DFT results

r2SCAN gives H bound to the C vacancy in molybdenum monocarbide (MoC) (No. 187) (H next to 6 Mo and 8 C, including the vacancy's formation, H taken from H2 gas, removed C referred to the pure element) (remark: not checked against measurements) an E_sol (no ZPE) of 2.03 eV and a dissolution energy including zero-point vibrational energy of 2.03 eV.
r2SCAN predicts that an extra Ga atom in amorphous SiBCN with 8% H (charge +1, Fermi level at mid-gap, mean over cells' lowest sites) (remark: not checked against measurements; the glass is a bond-switching model; the guest binds to a flaw of the glass in some cells; the glass settled further in some cells) has a formation energy in the Ga-rich limit (bulk Ga reference) of 0.16 eV and a solution energy with a gas-phase Ga atom as reference of -2.68 eV.
r2SCAN gives substitutional Cu on the Ta site in tantalum nitride (TaN) (No. 187) (rich limits set by the pure elements or spontaneous vacancies, ignoring other compounds) (remark: not checked against measurements) a solution energy of Cu under Ta-rich conditions, relative to bulk Cu of 4.19 eV and a solution energy of Cu under N-rich conditions, relative to bulk Cu of 1.54 eV.
RPBE on r2SCAN geometries gives substitutional In on the Cu site in copper dialuminide (CuAl2) (No. 140) (rich limits set by the pure elements or spontaneous vacancies, ignoring other compounds) (remark: not checked against measurements) a solution energy of In under Cu-rich conditions, relative to bulk In of 1.88 eV and a solution energy of In under Al-rich conditions, relative to bulk In of 1.43 eV.
RPBE on r2SCAN geometries gives substitutional Ge on the Al site in nickel monoaluminide (NiAl) (No. 221) (remark: not checked against measurements) a dissolution energy of Ge with elemental bulk Ge and Al as reference states of 1.07 eV.
PBEsol on r2SCAN geometries predicts that substitutional Si on the N site in molybdenum mononitride (MoN) (No. 62) (rich limits set by the pure elements or spontaneous vacancies, ignoring other compounds) (remark: not checked against measurements; the perfect host can distort, which makes this less sure) has a solution energy of Si under Mo-rich conditions, relative to bulk Si of 2.98 eV and a solution energy of Si under N-rich conditions, relative to bulk Si of 4.05 eV.
r2SCAN gives Si on Ta's site in Ta4N5 (I4/m) (remark: not checked against measurements) a dissolution energy of Si with elemental bulk Si and Ta as reference states of 2.66 eV.
PBE0-D3(BJ) on r2SCAN+rVV10 geometries gives one CH4 molecule in amorphous SiO2 (OH/Si = 1/6, modeled as Si36O75H6) (at one cell's lowest site, centred 3.14 Å from the nearest atom of the undisturbed glass, closest contact H to O 2.69 Å) (remark: not checked against measurements; the glass is a bond-switching model) an insertion energy (from the gas phase, negative when bound) of -0.32 eV.
PBEsol on r2SCAN geometries gives amorphous SiO2 with one added Ca atom (charge +1, Fermi level at mid-gap, mean over cells' lowest sites) (remark: not checked against measurements; a learned potential made the glass) a formation energy in the Ca-rich limit (bulk Ca reference) of -0.79 eV and a solution energy with a gas-phase Ca atom as reference of -2.90 eV.
r2SCAN predicts that substitutional Ru on the Al site in scandium trialuminide (Al3Sc) (No. 221) (remark: not checked against measurements) has a dissolution energy of Ru with elemental bulk Ru and Al as reference states of -0.56 eV.
HSE06 on r2SCAN geometries gives an extra Al atom in borosilicate glass with four B to 15 Si (charge 0, mean over cells' lowest sites) (remark: not checked against measurements; the glass is a bond-switching model) a solution energy with a gas-phase Al atom as reference of -1.19 eV.
r2SCAN predicts that Hf on Al's site in TiAl3 (I4/mmm) (the lowest of the inequivalent sites) (remark: not checked against measurements) has a dissolution energy of Hf with elemental bulk Hf and Al as reference states of 0.54 eV.
r2SCAN predicts that an extra Ru atom in borophosphosilicate glass with three B and two P to 14 Si (charge +2, Fermi level at mid-gap, mean over cells' lowest sites) (remark: not checked against measurements; the glass is a bond-switching model) has a formation energy in the Ru-rich limit (bulk Ru reference) of 5.32 eV and a solution energy with a gas-phase Ru atom as reference of -0.95 eV.
DD-PBE0 on r2SCAN geometries predicts that amorphous CaMgSi2O6 with one added Co atom (charge +3, Fermi level at mid-gap, mean over cells' lowest sites) (remark: not checked against measurements; a learned potential made the glass) has a solution energy with a gas-phase Co atom as reference of -2.09 eV.
r2SCAN+rVV10 on r2SCAN geometries predicts that an interstitial Rh atom in organosilicate glass (SiCOH) with a single methyl group per Si (charge +2, Fermi level at mid-gap, mean over cells' lowest sites) (remark: not checked against measurements; the glass is a bond-switching model) has a formation energy in the Rh-rich limit (bulk Rh reference) of 6.71 eV and a solution energy with a gas-phase Rh atom as reference of 0.92 eV.
PBEsol on rescaled r2SCAN geometries predicts that H bound to the C vacancy in tantalum carbide (TaC) (No. 225) (H next to 6 Ta, including the vacancy's formation, H taken from H2 gas, removed C referred to the pure element) (remark: not checked against measurements) has an E_sol (no ZPE) of 0.29 eV and a solution energy with zero-point vibrational energy (ZPVE) evaluated at the r2SCAN level of 0.27 eV.
r2SCAN+rVV10 on r2SCAN geometries gives amorphous Si3N4 with one added La atom (charge 0, mean over cells' lowest sites) (remark: not checked against measurements; a learned potential made the glass; the guest binds to a flaw of the glass in some cells; charge or spin leaves the guest in some cells) a formation energy in the La-rich limit (bulk La reference) of -1.58 eV and a solution energy with a gas-phase La atom as reference of -5.79 eV.
rev-vdW-DF2 on r2SCAN+rVV10 geometries predicts that one Xe atom in organosilicate glass (SiCOH) with 25% of the bridging O atoms replaced by CH2 (Si32C16O48H32 supercell) (at one cell's lowest site, centred 2.72 Å from the nearest atom of the undisturbed glass, closest contact Xe to H 2.89 Å) (remark: not checked against measurements; the glass is a bond-switching model) has an insertion energy (from the gas phase, negative when bound) of -0.15 eV.
r2SCAN gives interstitial N in rhodium silicide (RhSi) (No. 62) (most stable site, N next to 3 Si and 1 Rh, N taken from NH3 with release of H2) (remark: not checked against measurements) an E_sol (no ZPE) of 3.05 eV and a dissolution energy including zero-point vibrational energy of 2.65 eV.
r2SCAN+rVV10 on r2SCAN geometries predicts that Mg_i in CDO (SiCOH), CH3/Si = 2/3 (charge 0, mean over cells' lowest sites) (remark: not checked against measurements; the glass is a bond-switching model) has a formation energy in the Mg-rich limit (bulk Mg reference) of 0.85 eV and a solution energy with a gas-phase Mg atom as reference of -0.97 eV.
DD-PBE0 on r2SCAN geometries predicts that amorphous Al2O3 with one added Pb atom (charge +1, Fermi level at mid-gap, mean over cells' lowest sites) (remark: not checked against measurements; a learned potential made the glass; the glass settled further in some cells) has a solution energy with a gas-phase Pb atom as reference of -0.36 eV.
PBEsol on r2SCAN geometries predicts that substitutional Mo on the W site in tungsten disilicide (WSi2) (No. 139) (remark: not checked against measurements; may not be converged with the cell's size) has a dissolution energy of Mo with elemental bulk Mo and W as reference states of -0.48 eV.
r2SCAN+rVV10 gives one H2 molecule in non-crystalline SiCN hydrogenated to 39 at.% H (cell formula Si36N22C28H54) (at one cell's lowest site, centred 2.4 Å from the nearest atom of the undisturbed glass, closest contact H to H 2.39 Å) (remark: not checked against measurements; the glass is a bond-switching model) an insertion energy (from the gas phase, negative when bound) of -0.12 eV and a vibrational zero-point contribution to the solution energy E_sol of 0.07 eV.
r2SCAN on r2SCAN+rVV10 geometries predicts that one Kr atom in phosphosilicate glass with one P to eight Si (modelled as Si32P4O74) (at one cell's lowest site, centred 3.08 Å from the nearest atom of the undisturbed glass, closest contact Kr to O 3.18 Å) (remark: not checked against measurements; the glass is a bond-switching model) has an insertion energy (from the gas phase, negative when bound) of 0.01 eV.
rev-vdW-DF2 on r2SCAN+rVV10 geometries gives one H2O molecule in amorphous Si2N2O (at one cell's lowest site, centred 2.37 Å from the nearest atom of the undisturbed glass, closest contact H to O 1.72 Å) (remark: not checked against measurements; a learned potential made the glass; for the intact gas, which may also react with the glass) an insertion energy (from the gas phase, negative when bound) of -0.57 eV.
r2SCAN gives interstitial N in OsAl (Pm-3m) (most stable site, N next to 2 Al and 4 Os, N taken from N2 gas) (remark: not checked against measurements) an E_sol (no ZPE) of 1.03 eV and a dissolution energy including zero-point vibrational energy of 1.06 eV.
HSE06 on r2SCAN geometries predicts that one extra Ga atom in carbon-doped silicon oxide (SiCOH) with a 1:3 methyl-to-Si ratio (charge +1, Fermi level at mid-gap, mean over cells' lowest sites) (remark: not checked against measurements; the glass is a bond-switching model) has a solution energy with a gas-phase Ga atom as reference of -1.59 eV.
rev-vdW-DF2 on r2SCAN+rVV10 geometries gives one CO2 molecule in hydrogenated amorphous silicon nitride (SiN:H) with 20% H (modelled as Si44N62H26) (at one cell's lowest site, centred 2.61 Å from the nearest atom of the undisturbed glass, closest contact O to H 2.14 Å) (remark: not checked against measurements; the glass is a bond-switching model; for the intact gas, which may also react with the glass) an insertion energy (from the gas phase, negative when bound) of -0.59 eV.
r2SCAN+rVV10 on rescaled r2SCAN geometries predicts that C bound to the Ru vacancy in ruthenium monosilicide (RuSi) (No. 221) (C next to 2 Si and 3 Ru, including the vacancy's formation, C taken from CH4 with release of H2, removed Ru referred to the pure element) (remark: not checked against measurements) has an E_sol (no ZPE) of 5.84 eV and a solution energy with zero-point vibrational energy (ZPVE) evaluated at the r2SCAN level of 5.30 eV.
PBEsol on r2SCAN geometries gives an interstitial Mg atom in fluorinated silicate glass (SiOF) containing 7% F (charge +1, Fermi level at mid-gap, mean over cells' lowest sites) (remark: not checked against measurements; the glass is a bond-switching model) a formation energy in the Mg-rich limit (bulk Mg reference) of 0.74 eV and a solution energy with a gas-phase Mg atom as reference of -0.98 eV.
PBEsol on r2SCAN geometries predicts that amorphous Na2Si2O5 with one added Cu atom (charge +2, Fermi level at mid-gap, mean over cells' lowest sites) (remark: not checked against measurements; a learned potential made the glass) has a formation energy in the Cu-rich limit (bulk Cu reference) of 2.42 eV and a solution energy with a gas-phase Cu atom as reference of -1.65 eV.
r2SCAN gives S trapped at a vacancy of Al in RuAl (Pm-3m) (S next to 8 Ru and 6 Al, including the vacancy's formation, S taken from S2 gas, removed Al referred to the pure element) (remark: not checked against measurements) an E_sol (no ZPE) of 0.83 eV and a dissolution energy including zero-point vibrational energy of 0.84 eV.